compound	space group	theory	remark	result
BiNiCrO5	P-1	r²SCAN+U	-	first-order pressure coefficient of the electronic gap 9.5 meV/GPa; calculated volume deformation potential of the band gap aV -0.64 eV; calculated derivative of the smallest direct gap with respect to ln V -0.42 eV; logarithmic volume derivative of the magnetic moment 0.13; K 67.2 GPa
AuZn₃	P6₃/mmc	r²SCAN	-	shortest Au–Zn bond length 2.52 Å
Sc3Bi2Te	C2/m	r²SCAN+rVV10	-	C11 116 GPa; C12 35.4 GPa; C13 48.1 GPa; C22 117 GPa; C23 48.3 GPa; C33 103 GPa
LiScPaSe₄	Imma	r²SCAN+rVV10	-	magnitude of the Pa spin magnetic moment with spin-orbit coupling 0.87 Bohr magnetons
La₆AgIn₂	P-62m	r²SCAN	-	La 5d contribution to N(EF) in states per eV per La atom 1.05; La 4f contribution to N(EF) in states per eV per La atom 0.11; Ag 4d contribution to N(EF) in states per eV per Ag atom 0.040; In 5s contribution to N(EF) in states per eV per In atom 0.046; In 5p contribution to N(EF) in states per eV per In atom 0.57
HfNi₂As	P6₃/mmc	r²SCAN	-	lightness (L*) 73; colour parameter a* 1; b* (CIELAB color) 4; chroma (C*ab) 4
K₃CePu₃Se₈	R-3m	r²SCAN+rVV10	-	magnitude of the Ce spin magnetic moment with spin-orbit coupling 0.65 Bohr magnetons; magnitude of the Pu spin magnetic moment with spin-orbit coupling 4.52 Bohr magnetons; net spin moment μS from a spin-orbit calculation 14.56 μB per formula unit
Cr₃Te₂S₂	C2/m	r²SCAN	metallic, and in good metals electrons carry most of the heat	bulk modulus divided by modulus of rigidity 2.05; P-wave velocity VP 4.44 km/s; transverse wave speed cT 2.42 km/s; average acoustic velocity 2.70 km/s; T_Debye 289 K; κ_min 0.67 W/(m K)
Ba₂NbO₃N	Immm	r²SCAN	-	heat of formation -2.6 eV atom⁻¹
Ca₃ZnIn₁₂	P4/mmm	r²SCAN	-	calculated band gap Eg 0.0 eV
BaN2	I4/mmm	HSE	-	calculated direct band gap 1.57 eV
Hf6WSb2	P-62m	r²SCAN	-	lightness (L*) 78; colour parameter a* 1; b* (CIELAB color) 2; chroma (C*ab) 2